First-principles data

Q: What does r2SCAN give for B2Co9Ge4 [I-42m]?
A: The bulk modulus is 207 GPa.

Task: estimate the r2SCAN+rVV10 result for Ge3Se2Te [P-3m1].
Answer: bulk modulus 31 GPa

Task: estimate the r2SCAN+rVV10 result for Cs5AsS4F2 [Amm2].
Answer: bulk modulus 14 GPa

Q: What does r2SCAN give for Be2SSe [R3m]?
A: The bulk modulus is 88 GPa.

Task: estimate the r2SCAN result for IrMoTi2 [Fm-3m].
Answer: bulk modulus 221 GPa

Q: What does r2SCAN+rVV10 give for BH3Li [C2/m]?
A: The bulk modulus is 34 GPa.

Task: estimate the r2SCAN result for Mn4Co5Ga [P4/mmm].
Answer: bulk modulus 191 GPa

Q: What does r2SCAN+U give for Y3VO6 [Cmc21]?
A: The bulk modulus is 145 GPa.

Q: What does r2SCAN+rVV10 give for Mg3Se2S [P-3m1]?
A: The bulk modulus is 72 GPa.

Q: What does r2SCAN give for O5Sr2Tl2 [Cmc21]?
A: The bulk modulus is 90 GPa.

Task: estimate the r2SCAN result for Mg2NSn [P63/mmc].
Answer: bulk modulus 73 GPa

Task: estimate the r2SCAN result for H6NaNiSr [F-43m].
Answer: bulk modulus 41 GPa

Task: estimate the r2SCAN result for B4FeGd [Pbam].
Answer: bulk modulus 192 GPa

Task: estimate the r2SCAN result for hexagonal beryllium nitride.
Answer: bulk modulus 223 GPa

Q: What does r2SCAN give for Hf6InN [R-3]?
A: The bulk modulus is 131 GPa.

Task: estimate the r2SCAN+rVV10 result for Ag3Hg2In3Te8 [P-4].
Answer: bulk modulus 44 GPa